Computed values

CoSi2 in Fm-3m, cleavage through a sheet of Al on Co sites in the (111) plane, fluorite-type structure, 2.05 Al per nm² or 1 per 4 primitive cells of the plane, neutral cell, cut between atomic planes 1.53 Å apart, with Si outermost on both sides by PBEsol on rescaled r2SCAN geometries (remark: not checked against measurements) => change in rigid work of separation per Al atom relative to the pure crystal -0.66 eV, rigid-block cohesive strength estimated at the separation of maximum traction in r2SCAN 28.5 GPa, estimated change in peak cohesive stress (σ_max − σ_max,pure)/σ_max,pure at the r2SCAN peak-traction opening -2.3 %